With PBE, we obtain for Ca2Sc3Ge2Si2 (P21/c) an energy above competing phases of 36 meV/atom, a cohesive energy of 4.37 eV/atom and a states at Fermi level of 0.67 per eV per atom.
With r2SCAN+U, we obtain for LiAgCr2O4 (P-3m1) a magnetic moment of 0.00 μB/atom.
With r2SCAN+U, we obtain for Li3Co2(PO4)(P2O7) (P1) a calculated least direct gap of 3.84 eV.
Calculations on beta-mercury peroxide with r2SCAN+rVV10 yield a bulk modulus of 65 GPa.
With r2SCAN, we obtain for BaCaTi2O6 (R3m) a magnetic moment of 0.00 μB/atom.
Calculations on Sr2Ca2Al5 (P63/mmc) with r2SCAN yield a volume of 27.2 Å³/atom.
Calculations on KAgO2 (Cmcm) with r2SCAN+rVV10, from the elastic constants yield a longitudinal sound speed of a polycrystal of 3.83 km/s, a shear sound speed of a polycrystal of 2.00 km/s and a Debye temperature from the elastic constants of 203 K.
Calculations on Rb2LiAlF6 (Fm-3m) with TASK yield a calculated excess of the least direct gap over the band gap in TASK of 0.00 eV.
Calculations on Ta2W4GeB (Pmmm) with r2SCAN yield a density of 16.36 g/cm³, an energy above competing phases of 485 meV/atom, a cohesive energy of 7.06 eV/atom and a states at Fermi level of 0.27 per eV per atom.
Calculations on KFeS2 (potassium dithioferrate) (I-4m2) with PBE yield a magnetic moment of 0.00 μB/atom.
With PBE, we obtain for AuUS (P4/nmm) a volume of 21.0 Å³/atom.
Calculations on NbReO4Br4 (C2) with r2SCAN+rVV10 yield a calculated excess of a free layer's least direct gap over its band gap of 0.01 eV, a depth of a free layer's highest filled level below the vacuum's of 6.97 eV, a step in the vacuum level across a free layer of 0.00 eV, a calculated excess of a free layer's band gap over the crystal's of 0.00 eV and a net moment of a free layer of 0 μB per nm².
With r2SCAN+rVV10, we obtain for BaMgSn (P4/nmm) a calculated band gap of 0.00 eV.
With r2SCAN, we obtain for NaCo(CO3)2 (R3) a density of 3.32 g/cm³, an energy above competing phases of -6 meV/atom and a cohesive energy of 5.32 eV/atom.
Calculations on KNiCrF6 (Imma) with r2SCAN+U yield a density of 3.31 g/cm³ and an energy above competing phases of 19 meV/atom.
Calculations on Ca6Au2N3Cl (P-3m1) with HSE06 yield a calculated least direct gap of 1.46 eV.